Computed values

crystal & case & method & remark & result \\
\hline
bare (101)-oriented anatase TiO₂ substrate & ordered monolayer of the amine C10H6F17N (R-NH2 → RNH2*, R = 1H,1H,2H,2H-perfluorodecyl), 1-molecule cell, 2.58 molecules/nm² & BEEF-vdW on rev-vdW-DF2 geometries & not checked against measurements & reaction energy per molecule relative to the uncoated surface and gas-phase molecules (negative = favorable) -1.79 eV \\
adsorbate-free W(110) surface & ordered monolayer of the thiol C11H24OS (R-SH → RS* + ½ H2, R = 11-hydroxyundecyl), 1-molecule cell, 4.72 molecules/nm² & rev-vdW-DF2 & not checked against measurements & reaction energy per molecule relative to the uncoated surface and gas-phase molecules (negative = favorable) -3.32 eV; energy change per unit area on reaction of the gas with the uncoated surface (negative if energy is released) -15.7 eV/nm²; work function of the unfunctionalized surface 5.07 eV \\